First-principles data

Calculations on NaBa2NH2 [P-3m1] with r2SCAN+rVV10 yield a crystallographic density Dx of 4.12 g/cm^3, a ΔE vs. competing phases of 73 meV atom⁻¹ and a cohesive energy (E_coh) of 3.04 eV per atom.
Calculations on BaO6SrTi2 [Cm] with r2SCAN+rVV10 yield a crystallographic density Dx of 5.62 g/cm^3, a ΔE vs. competing phases of 2 meV atom⁻¹ and a cohesive energy (E_coh) of 6.62 eV per atom.
Calculations on F4LaLi [I41/a] with r²SCAN yield a crystallographic density Dx of 4.48 g/cm^3, a ΔE vs. competing phases of 43 meV atom⁻¹ and a cohesive energy (E_coh) of 5.52 eV per atom.
Calculations on Cl8ThTi [C2] with r2SCAN+rVV10 yield a crystallographic density Dx of 3.32 g/cm^3, a ΔE vs. competing phases of 78 meV atom⁻¹ and a cohesive energy (E_coh) of 4.34 eV per atom.
Experimentally, I2Pt (P21/c) has a density of 7.65 g/cm³. Experimentally, I2Pt (phase not stated) has a cohesive energy of 2.87 eV per atom (heats of formation). With r2SCAN+rVV10, we obtain for I2Pt [Pnma] a crystallographic density Dx of 7.16 g/cm^3 and a cohesive energy (E_coh) of 3.12 eV per atom.
In experiments on Sb2Se3 (Pnma), the density is 5.84 g/cm³ (orthorhombic) and the cohesive energy is 2.82 eV per atom (heats of formation). With r2SCAN+rVV10, we obtain for orthorhombic Sb2Se3 [Pnma] a crystallographic density Dx of 5.74 g/cm^3, a ΔE vs. competing phases of -51 meV atom⁻¹ and a cohesive energy (E_coh) of 3.03 eV per atom.
With r2SCAN+rVV10, we obtain for BeCLa2O [I4mm] a crystallographic density Dx of 6.19 g/cm^3, a cohesive energy (E_coh) of 5.84 eV per atom and a total DOS at the Fermi energy of 0.487 per eV per atom.
With r2SCAN+rVV10, we obtain for Ag2Br6Te [P-31m] a crystallographic density Dx of 5.13 g/cm^3, a ΔE vs. competing phases of 9 meV atom⁻¹ and a cohesive energy (E_coh) of 2.38 eV per atom.